Formula; Symmetry; System; observed; Theory; Result
NaGeBrF2; P21/m; -; -; r2SCAN+rVV10; magnetic moment 0.00 μB per atom
LaBiO2Cl2; P4mm; -; -; at 0 K, r2SCAN; "largest clamped electro-optic coefficient 11.17 pm/V; clamped Pockels figure of merit n³r maximised over direction 114.5 pm/V; highest ratio of constant-strain n³r to relative permittivity along the field 3.37 pm/V"
BaHgGeS4; Ama2; -; -; r2SCAN+rVV10; atomic volume 26.5 Å3/atom
Hf2N2S; P63/mmc; -; -; r2SCAN meta-GGA; magnetic moment 0.00 μB per atom
Ca2CuPS; P63/mmc; -; -; HSE06 hybrid DFT; calculated VBM–CBM gap 0.78 eV
Rb2PdP2; Cmcm; -; -; r2SCAN+rVV10; atomic volume 28.1 Å3/atom
LaAl2Ge2; P-3m1; element: Ge; -; PBEsol, harmonic; "PBEsol frequency of the lowest zone-center optical mode (imaginary given as negative) 100 cm^-1; PBEsol maximum zone-center phonon frequency without the nonanalytic term 294 cm^-1; PBEsol frequency of the softest cell-doubling mode (negative values denote imaginary modes) 55 cm^-1; largest imaginary phonon frequency from PBEsol (shown as negative, 0 if none) 0 cm^-1; PBEsol highest phonon frequency ω_max 298 cm^-1; ⟨ωph⟩ from PBEsol 180 cm^-1"
half-Heusler HfCoBi; -; -; -; HSE06 hybrid DFT; calculated VBM–CBM gap 1.24 eV
cesium dibromochloride; Pnma; -; -; r2SCAN+rVV10; formation enthalpy -1.23 eV atom⁻¹
Li3CoNi3Al7; R3m; -; -; r2SCAN meta-GGA; ρ(300 K) 9.8 uOhm cm
BN; Cmme; -; BN (zincblende, F-43m): electronic permittivity 4.5; r2SCAN meta-GGA; ion-clamped dielectric constant 4.00
Cs2PdSn6; P-62m; -; -; r2SCAN+rVV10; "calculated density 5.54 g cm⁻³; E_hull (compound itself excluded from the hull) 113 meV/atom; energy of cohesion 3.22 eV atom⁻¹; N(EF) 0.72 per eV per atom"